According to r2SCAN+rVV10, O4PbSe (I41/amd) has a heat of formation of -1.04 eV/atom. Measurements on O4PbSe (P21/c) find a formation enthalpy of -607.3 kJ/mol (298.15 K, solution calorimetry).
At the r2SCAN level, BiIF2 (P3m1) shows a crystal density of 6.52 g/cc, a decomposition energy ΔEd (compound minus competing phases) of 131 meV per atom and a cohesive energy of the solid of 3.11 eV/atom.
At the r2SCAN level, the He interstitial in AuC2TaTi2 (P63/mmc) shows a He–host binding energy for a single guest atom of -2.82 eV, a ΔV_rel(He_i) of 6.8 Å^3 and a He-induced change in net cell magnetic moment (one atom added) of 0.00 μB.
At the r2SCAN level, Hf2S12SnV5 (P-1) shows a weighted surface energy of the Wulff shape of 0.29 J m⁻², a surface area fraction of the dominant form on the equilibrium crystal shape of 69 %, a degree of flatness of the equilibrium particle shape of 4.01, an elongation of the crystal's equilibrium form of 1.04, a sphericity Ψ of the equilibrium particle shape of 0.65 and an energy of formation of a 5 nm nanocrystal of -1.247 eV/atom.
According to r2SCAN, Co5Ti (P4/mmm) has a crystal density of 8.36 g/cc, a decomposition energy ΔEd (compound minus competing phases) of 34 meV per atom, a cohesive energy of the solid of 4.82 eV/atom and a DOS at the Fermi level of 0.71 per eV per atom.
At the r2SCAN+U level, Al2O6W (Pbcn) shows a heat of formation of -2.85 eV/atom.
According to r2SCAN, B20 MnSi (P213) has a magnetic moment per atom of 1.01 μB/atom. Experimentally, MnSi (P213) has a saturation moment per atom of 0.2 μB (below Curie temperature).
According to r2SCAN+rVV10, Cl2F4Sr3 (I4/mmm) has a G of 33 GPa and a Young's modulus of elasticity of 84 GPa.
At the r2SCAN level, La3Se6Y (Ia-3) shows a heat of formation of -2.27 eV/atom.
At the r2SCAN+rVV10 level, Br3CdGa (Pnma) shows a G of 10 GPa and a Young's modulus of elasticity of 24 GPa.
At the r2SCAN+rVV10 level, AlBeCuHgTe4 (P2221) shows a cohesive energy of the solid of 3.16 eV/atom.
According to r2SCAN+rVV10, Ga2GeTe (P-4m2) has a magnetic moment per atom of 0.00 μB/atom.